Computed values

compound  system  functional  remark  result
Br transfer to the surface (MoO$_2$Br$_2$* → MoO$_2$Br* + Br*) on the Si-terminated (112) slab of tetragonal MoSi$_2$ with a preadsorbed O layer of 12.1 atoms nm⁻²  1.24 nm² surface supercell  RPBE//rev-vdW-DF2  the surface itself rearranges; the layer rearranges into a higher form than its reference, and a lower one may exist; the layer has a lower arrangement that the search missed; may include a further rebuilding of the surface  reverse activation barrier from the separately adsorbed products 2.80 eV
CH$_3$CH$_2$I* → CH$_3$CHI* + H* on acac-precovered Mo(110) (2.3 acac/nm²)  1.75 nm² cell, acac: acetylacetonate  optB88-vdW//rev-vdW-DF2  the same calculation in rev-vdW-DF2 missed its lab check on clean surfaces' barriers; an adsorbed state may be short-lived; the layer has a lower arrangement that the search missed  reverse activation barrier from the separately adsorbed products 0.85 eV
NH$_2$ dissociation to NH + H on Ru(10$\bar{1}$5) with 8.9 preadsorbed NH per nm²  1.35 nm² surface supercell  r2SCAN+rVV10//rev-vdW-DF2  the same calculation in rev-vdW-DF2 missed its lab check on clean surfaces' barriers; the layer rearranges into a higher form than its reference, and a lower one may exist  reverse activation barrier from the separately adsorbed products 1.22 eV
elementary step SiH$_3$Cl* → SiH$_2$Cl* + H* on the Cl-precovered (8.9 per nm²) Si-terminated IrSi(011) surface, axes b < a < c  1.57 nm² surface supercell  rev-vdW-DF2  this method missed its lab check on clean surfaces' barriers; the layer rearranges into a higher form than its reference, and a lower one may exist; the saddle has no imaginary mode on a rigid slab; DFT didn't follow the whole path  reverse activation barrier from the separately adsorbed products 1.64 eV
the reaction SiH2I2* → SiH2I* + I* on Co/Si-terminated CoSi(100) precovered with 3.4 CO per nm²  1.17 nm² cell  rev-vdW-DF2  this method missed its lab check on clean surfaces' barriers  reverse activation barrier from the separately adsorbed products 1.20 eV; energy of the transition state relative to the gas-phase reactant -1.93 eV; energy of the transition state less that on the clean surface, both relative to the gas 0.47 eV
SiH$_2$I$_2$(a) → SiHI$_2$(a) + H(a) on Si-terminated Mo$_3$Si(110) predosed to a coverage of 8.9 Cl atoms/nm²  1.35 nm² surface supercell  RPBE//rev-vdW-DF2  the surface itself rearranges; the barrier may be too high, as the path starts above the reactants' lowest state; the layer rearranges into a higher form than its reference, and a lower one may exist  reverse activation barrier from the separately adsorbed products 2.55 eV
fluorine-assisted abstraction H$_2$O* + F* → HF* + OH* on Ir(211) precovered with 12.8 F per nm²  1.09 nm² surface supercell  optB88-vdW//rev-vdW-DF2  the same calculation in rev-vdW-DF2 missed its lab check on clean surfaces' barriers; the layer rearranges into a higher form than its reference, and a lower one may exist; an adsorbed state may be short-lived  reverse activation barrier from the separately adsorbed products 0.02 eV
elementary step CH$_3$CH$_2$OH* → CH$_3$CHOH* + H* on EtCp-covered Rh(111) (1.9 EtCp nm⁻²)  1.57 nm² surface supercell  RPBE//rev-vdW-DF2  -  reverse activation barrier from the separately adsorbed products 0.70 eV